First-principles data

PBEsol ΔSCF on r²SCAN geometries gives C on N's site next to Li on Al's site in wurtzite AlN (space group P63mc) (charge -1, atom: C with 3 Al at 1.93 Å and 1 Li at 2.49 Å, part of the defect) (remark: such values missed their lab check; less sure, as charge may have moved towards the hole) a C 1s core-level binding energy shift relative to substitutional C on the N site in charge state -1 of 1.92 eV.
ωB97M-V//ωB97X-D3(BJ) predicts that the gas-phase dissociative ionization e⁻ + SbH2(OtBu) → SbH2⁺ + OtBu + 2 e⁻ (remark: not checked against measurements) has a thermochemical threshold Eth(0 K) of 11.33 eV.
LAK on r²SCAN geometries predicts that an O atom (bonded to 2 In, 1 Ga and 1 Zn; 3.83 Å from the defect) at interstitial H (charge -1; as a hydroxyl; nearest metals Ga at 2.3 Å, In at 2.7 Å, Zn at 2.7 Å, In at 2.9 Å and In at 3.0 Å) in amorphous In-Ga-Zn oxide (In:Ga:Zn = 2:1:3) (remark: such values missed their lab check; a learned potential made the glass; the structure isn't a minimum in HSE06; it may ionize in a larger cell; metals trap two of the electrons, and in HSE06 such forms are almost never as stable as charge +1) has a ¹⁷O quadrupole coupling C_Q (eQV_zz/h) of -2.26 MHz.
DD-r²SCAN gives a F_{i}-Cl_{C} pair in 4H-silicon carbide (at the k site of C, total magnetic moment 0 μ_B for q = +2 and 1 μ_B for q = +1) (remark: other motions may carry the capture; the carrier moves to other atoms on the way, and a lower barrier may exist; such barriers missed their lab check, and real ones can be far lower) a Marcus barrier for conduction-band electron capture by the +2 charge state of 0.12 eV.
r²SCAN+rVV10//rev-vdW-DF2 gives the reaction Ta(CH3)3Cl2* → Ta(CH2)(CH3)2Cl2* + H* on Al-terminated Al3Ta(110) precovered with 17.2 Al per nm² (1.4 nm² cell) (remark: the same calculation in rev-vdW-DF2 missed its lab check on clean surfaces' barriers; the barrier may be too high, as the path starts above the reactants' lowest state; a lower path, on which other bonds change too, may exist; it binds differently on the clean surface) a TS energy shift, covered minus clean surface, gas-referenced of 0.92 eV.
PBEsol on HSE06 geometries gives the Ir_{Ga} defect in monoclinic gallia (charge +1, spin 1/2, on the Ga site with 6 O at a mean 2.00 Å, about Cs symmetry, nucleus: Ga with 6 O at 1.92 to 2.10 Å, 3.1 Å from the atom with the most spin, mean of 2 alike) (remark: the isotropic part lacks core polarization) a gallium-69 contact hyperfine constant of -12.6 MHz and a dipolar hyperfine coupling T(⁶⁹Ga) (A∥ = A_iso + 2T) of 0.40 MHz.
HISS predicts that a H_{i}-O_{N} pair in wurtzite gallium(III) nitride (total magnetic moment 0 μB for q = +2 and 1 μB for q = +1, metastable configuration at q = +2) (remark: one charge is never the lowest (negative U); the pair isn't bound at some charges; such values missed their lab check) has a vertical photoionisation energy for electron release from charge state +1 of 1.97 eV and a photon energy of vertical emission on hole capture at charge +1, if radiative of 2.09 eV.
HISS gives a Si dangling bond (backed by two N and one O) near the interface of SiO2 on Si3N4 (0.7 Å into the amorphous Si3N4 from interface 2, total charge +1, reaction: Si-H → bare Si + H on a nearby anion) (remark: one path at one site in one model; the reactants have a lower arrangement; not checked against measurements) an activation barrier in the forward direction of 1.80 eV and a reaction energy, ΔE of -0.79 eV.